Computed values

Q: What does GGA-PBEsol give for Zr2CN (C2/m)?
A: The average DOS within approximately ±0.4 eV of the Fermi level is 0.258 states/eV per atom.

Q: What does GGA-PBEsol give for monoclinic In2AlGaN4 (No. 6) (1/1 SL)?
A: The mass per unit volume is 6.094 g/cm3, the average distance from each atom to its closest neighbor is 1.973 Å, the a is 5.414 Å, the b is 3.316 Å, the unit-cell parameter c is 5.803 Å and the interaxial angle β in the conventional cell is 90.06 degrees.

Task: estimate the DFT-LDA result for a freestanding sheet of ZrS2 (bilayer, 180° twist, S on top of S).
Answer: VBM depth below vacuum 6.5 eV

Task: estimate the GGA-PBEsol result for orthorhombic ZrTaW (No. 74).
Answer: theoretical E_g 0.0 eV

Task: estimate the GGA-PBE result for orthorhombic Zr2MoWGe4Si4 (No. 25) (1/1 SL).
Answer: E_f -0.2 eV/atom

Task: estimate the HSE06@PBE result for Mg3SbAs (P2/c) (2 + 2 superlattice).
Answer: theoretical E_g 1.0 eV

Q: What does LDA (VWN) give for tetragonal Ba2NbTiO6 (No. 123)?
A: The average DOS within approximately ±0.4 eV of the Fermi level is 0.200 states/eV per atom.

Task: estimate the GGA-PBEsol result for monoclinic In2Al2P2BiSb (No. 7) (2/2 SL) (remark: doubtful: it includes the strain energy of another functional's geometry).
Answer: E_f -0.1 eV/atom

Q: What does HSE06@PBE give for In2Al2As3Sb (C2)?
A: The theoretical E_g is 1.1 eV.

Q: What does r2SCAN+rVV10 give for 1T-TiSe2 (P-3m1)?
A: The average DOS within approximately ±0.4 eV of the Fermi level is 0.265 states/eV per atom.

Q: What does r²SCAN give for orthorhombic LiAgPdO2 (No. 44)?
A: The theoretical E_g is 1.0 eV.

Task: estimate the HSE result for a freestanding sheet of InSbSe2Te (double layer, interlayer rotation 180°, Te at the Se top site) (remark: doubtful).
Answer: VBM depth below vacuum 5.9 eV

Task: estimate the TPSS result for tetragonal CoNiAl2 (No. 123).
Answer: average DOS within approximately ±0.4 eV of the Fermi level 0.424 states/eV per atom, spin polarisation in the vicinity of the Fermi level 3.62 % and maximum local spin moment 0.724 Bohr magnetons

Task: estimate the DFT-LDA result for tetragonal CuAgIn2S4 (No. 115) (1/1 SL).
Answer: theoretical E_g 0.0 eV

Task: estimate the r2SCAN+D3(BJ) result for a freestanding sheet of SnZnTe2 (two monolayers stacked with a 180° twist, tellurium over hollow sites) (remark: doubtful).
Answer: E_vac − E_CBM 5.6 eV

Task: estimate the WC result for triclinic CoCuP4 (No. 2).
Answer: average DOS within approximately ±0.4 eV of the Fermi level 0.221 states/eV per atom

Q: What does r²SCAN give for Li2TaNbO6 (R3)?
A: The a is 5.134 Å, the unit-cell parameter c is 13.85 Å, the mass per unit volume is 6.048 g/cm3, the average distance from each atom to its closest neighbor is 1.927 Å and the avg. distance from Li to its 6 NNs is 2.146 Å.

Q: What does PBE+D3(BJ) give for a freestanding sheet of InS (two monolayers in the same orientation, sulfur above sulfur)?
A: The a is 3.867 Å, the average distance from each atom to its closest neighbor is 2.534 Å, the thickness t measured between outermost atomic centres is 14.00 Å and the interlayer separation d (center to center) is 8.809 Å.

In experiments on CdTe (zincblende, F-43m), the electron mass is 0.11 m_e (300 K).
Q: What does DFT-LDA give for wurtzite CdTe (P63mc)?
A: The average electron effective mass is 0.04 m_e.

Task: estimate the PET-OMat-S (machine-learned potential) result for orthorhombic FePt2Ni (No. 47).
Answer: isotropic shear modulus μ (Hill approximation) 114.2 GPa, Young's modulus E in the Hill approximation 286.1 GPa, VRH Poisson's ratio 0.252, longitudinal wave speed c_L in a polycrystal 4.652 km s⁻¹, polycrystalline transverse sound velocity 2.679 km s⁻¹ and θ_D from elastic constants 375.1 K

Task: estimate the mBJ result for orthorhombic Sb2STeI2 (No. 31).
Answer: theoretical E_g 1.3 eV

Task: estimate the HSE result for a freestanding sheet of LaLuGeI2 (parallel-stacked bilayer, I on top of Lu) (remark: doubtful: the run may have ended in a false, metastable or unconverged electronic or spin state).
Answer: theoretical lowest direct bandgap 0.800 eV

Task: estimate the DFT-LDA result for monoclinic Ge4SSeTe2 (No. 6) (remark: doubtful: the gap is so narrow that the bands may be inverted).
Answer: hole conductivity effective mass (directional harmonic mean) 0.211 m_e

Q: What does HSEsol give for a freestanding sheet of CdF2 (bilayer, 180° twist, F on top of F)?
A: The E_vac − E_CBM is 4.8 eV.